According to transition-state theory on r²SCAN+rVV10, the reaction N-H* + MoO2Cl2 → N-MoO2Cl* + HCl at a full inhibitor layer of acetylacetone (enol) (bound by Hacac + NH2* → C5H7O2* + NH3; 3.4 per nm²) on amorphous Si3N4 with 4.3 NH2 and 4.3 NH per nm² (1.16 nm² cell, gas at 10 Pa) (remark: not checked against measurements; from a constrained structure, not a true saddle; its edge-sharing tetrahedra may be unusually reactive; one patch of a glass that a learned potential made; the slab has a lower form; with estimated vibrations) has a log10(ν / s⁻¹) of the reaction out of the adsorbed state at 400 °C of 13.2 and a log10 of the rate constant from the adsorbed state in s⁻¹ at 400 °C of -15.6. According to transition-state theory on r²SCAN+rVV10, the reaction MoCl5 → MoCl4* + Cl* at a full inhibitor layer of ethanethiol (bound by EtSH → C2H5S* + ½ H2; 5.9 per nm²) on bare molybdenum(110) (A = 1.54 nm², P = 10 Pa) (remark: not checked against measurements; each molecule is taken to wait as the bound ion; from a constrained structure, not a true saddle; the adsorbed precursor is ionized, so this holds only at about one per cell; the inhibitors move aside, over an unknown barrier; the top may be a constrained point on the way into the layer; with estimated vibrations) has a log10(ν / s⁻¹) of the reaction out of the adsorbed state at 400 °C of 12.4 and a log10 of the rate constant from the adsorbed state in s⁻¹ at 400 °C of 2.0. According to transition-state theory on r²SCAN+rVV10, the reaction RuCpEt(CO)2 → Ru(C5H5)Et(CO)* + CO* (RuCpEt(CO)2 = dicarbonyl(cyclopentadienyl)(ethyl)ruthenium) at a full inhibitor layer of acetic acid (bound by AcOH → C2H3O2* + ½ H2; 7.6 per nm²) on bare ruthenium(0001) (A = 1.57 nm², P = 10 Pa) (remark: not checked against measurements; a surface atom is drawn up, over an unknown barrier; from a constrained structure, not a true saddle; the top may be a constrained point on the way into the layer; with estimated vibrations) has a log10(ν / s⁻¹) of the reaction out of the adsorbed state at 250 °C of 11.0 and a log10 of the rate constant from the adsorbed state in s⁻¹ at 250 °C of -38.7. According to transition-state theory on r²SCAN+rVV10, the reaction [CHO2]* + Hf(NMe2)4 → NMe2* + [CHO2]Hf(NMe2)3* (Hf(NMe2)4 = tetrakis(dimethylamido)hafnium) at a full inhibitor layer of HCOOH (bound by HCOOH → CHO2* + ½ H2; 6.7 per nm²) on bare copper(111) (A = 1.48 nm², P = 10 Pa) (remark: not checked against measurements; from a constrained structure, not a true saddle; with estimated vibrations) has a log10(ν / s⁻¹) of the reaction out of the adsorbed state at 250 °C of 13.1 and a log10 of the rate constant from the adsorbed state in s⁻¹ at 250 °C of 2.1.